Simulation summary

1. LaPdGaZn in R3m: HISS electronic density of states near the Fermi level (within about 0.2 eV) 0.680 states/eV per atom, average Fermi velocity 4.764 10⁵ m/s
2. Ti3Pd in Pm-3n: GGA-PBEsol (remark: doubtful: the average over energy may be far from the value at the Fermi level itself, and can even change the other way) electronic density of states near the Fermi level (within about 0.2 eV) 1.318 states/eV per atom